Calculated properties

Task: estimate the B3LYP-D4/C-PCM with no outer waters result for aqueous [As(C4H3O6)(OH)]⁻ (trigonal pyramidal, singlet, ligand bound by 1 alcohol O and 1 carboxyl O, protonated at alcohol O; ligand, in any protonation state: L-tartrate).
Answer: highest harmonic wavenumber 3501 cm-1

Q: What does B3LYP-D4/C-PCM with no outer waters give for [Cu(C7H6N2)(H2O)5]²⁺ dissolved in water (octahedral, doublet, ligand bound by 1 ring N, protonated at ring N; ligand, in any protonation state: benzimidazole)?
A: The highest harmonic wavenumber is 3843 cm-1.

Task: estimate the B3LYP-D4/C-PCM with no outer waters result for the [In(C3H2O4)3]³⁻ trianion in the aqueous phase (octahedral, singlet, ligand bound by 6 carboxyl O; ligand, in any protonation state: malonate).
Answer: highest harmonic wavenumber 3165 cm-1

Q: What does B3LYP-D4/C-PCM with no outer waters give for [WF4(H2O)2] dissolved in water (oct., spin mult. 3)?
A: The highest harmonic wavenumber is 3775 cm-1.

Q: What does B3LYP-D4/C-PCM with no outer waters give for the aqueous [Bi(C2H8N2)2(H2O)4]³⁺ ion (distorted dodecahedral, singlet, ligand bound by 4 amine N; ligand, in any protonation state: ethylenediamine)?
A: The highest harmonic wavenumber is 3837 cm-1.

Q: What does B3LYP-D4/C-PCM with no outer waters give for [MoO(C4H4O6)(OH)(H2O)2] dissolved in water (distorted octahedral, doublet, ligand bound by 1 alcohol O and 1 carboxyl O, protonated at alcohol O and carboxyl O; ligand, in any protonation state: L-tartrate)?
A: The highest harmonic wavenumber is 3797 cm-1.

Q: What does B3LYP-D4/C-PCM with no outer waters give for aqueous [InBr2(H2O)4]⁺ (octahedral, singlet)?
A: The highest harmonic wavenumber is 3795 cm-1.